Computed values

Crystal; System; Theory; TS Rh···C distance (bond cleavage) [Å]; ν_imag of the transition state (magnitude, slab frozen) [cm-1]; Bader charge on the adsorbate in the transition state (net) [e]; Zero-point energy correction to the forward activation energy [eV]
reaction Rh(C2H4)2(acac)* → Rh(C2H4)(acac)* + C2H4* on Rh(211) precovered with 4.5 Si per nm²; 1.78 nm² cell, acac: acetylacetonate; rev-vdW-DF2; 2.62; 194; -2.10; -0.07